Simulation summary

1. Fe3Pt4Ni2 (C2/m, monoclinic): DFT (PBEsol) volume 13.0 Å³ per atom
2. Zn2STe (R3m): Stillinger-Weber (force field) volume 24.3 Å³ per atom
3. LaPrLi2In10 (I4/mmm): MACE-MPA-0 (machine-learned potential) volume 25.4 Å³ per atom
4. Y2SiSe (R-3m, rhombohedral): DFT (PBEsol) volume 23.7 Å³ per atom
5. Ag2CuAl (C2/m, monoclinic): MACE-MPA-0 (machine-learned potential) volume 15.6 Å³ per atom
6. Ir3Ga2Al (P4/mmm, tetragonal): DFT (PBEsol) volume 13.6 Å³ per atom
7. SrTiF6 (R-3m): HSE06 hybrid DFT volume 13.2 Å³ per atom
8. InGa3Al8As12 (Cm, monoclinic): r2SCAN meta-GGA volume 23.3 Å³ per atom